Computed values

DFT (PBEsol) gives WMo<sub>2</sub>Si<sub>2</sub>C<sub>5</sub> [R3m, no. 160] an E<sub>f</sub> of 0.3 eV per atom.
DFT (LDA) gives MnPt<sub>3</sub>Ni<sub>4</sub> [P4/mmm, no. 123] (-0.5% biaxial strain in the (001) plane) (remark: not the ground state) a N(E) within ~0.2 eV of E<sub>F</sub> of 1.508 states/eV per atom, a DOS spin polarization near E<sub>F</sub> of -14.57 % and a largest local spin magnetic moment μ<sub>spin</sub> of 0.886 μ_B.
hybrid DFT (HSE06) gives Y<sub>2</sub>ScGaN<sub>4</sub> [Pmm2, no. 25] a calculated minimum direct energy gap of 1.610 eV.
MACE-MPA-0 (machine-learned potential) gives La<sub>3</sub>Li<sub>2</sub>Sn<sub>2</sub> [Immm, no. 71] a B<sub>0</sub> of 36 GPa.
hybrid DFT (HSE06) predicts that Ag<sub>3</sub>Zn [Fm-3m, no. 225] has a calculated bandgap of 0.0 eV.
DFT (r2SCAN) gives SnGeO<sub>4</sub> [I-4m2, no. 119] a B<sub>0</sub> of 179 GPa.
PBEsol+DMFT predicts that Pt<sub>2</sub>Pd<sub>3</sub>Ni<sub>3</sub> [Pmmm, no. 47] has a highest long-lived on-site d-electron moment in the paramagnetic (PM) phase of 0.529 μ_B, a largest instantaneous d-shell moment m<sub>inst</sub> of 1.069 μ_B and a quasiparticle mass enhancement of 1.836.
DFT (PBEsol) predicts that Pd<sub>2</sub>TeSe<sub>6</sub> [P-31m, no. 162] has a B<sub>0</sub> of 74 GPa.
DFT (r2SCAN) gives Mg<sub>3</sub>PtAu<sub>2</sub> [P4/mmm, no. 123] a minimum optical phonon frequency ω<sub>min</sub> at the Γ point (imaginary modes negative) of 58.81 1/cm.
PBEsol+D3(BJ) gives Al<sub>4</sub>PAs<sub>3</sub> [Amm2, no. 38] an effective mass of electrons of 0.37 m0.
PET-OMat-S (machine-learned potential) predicts that Zn<sub>2</sub>ScPd<sub>3</sub> [P4/mmm, no. 123] (remark: without LO-TO splitting) has a highest optical phonon frequency at Γ of 251 1/cm.
vdW-DF-C09 gives BaPtPb3 [I4mm] an E<sub>f</sub> of -0.5 eV per atom.